Calculated properties

r²SCAN molecular dynamics gives one impact of a neutral 25 eV Kr atom on W(110) without adsorbates (normal incidence, aimed 0.1 Å from the topmost W atom, impact parameters 0.10 Å to top-layer W and 1.48 Å to W lying 2.1 Å below the top, slab temperature 0 K) (remark: one trajectory, not a mean) a greatest depth of the Kr (below the host's highest atom, negative above it) of -1.53 Å, a closest approach of the projectile to any W atom of 1.66 Å and a greatest recoil energy of any of the slab's W atoms of 15.42 eV.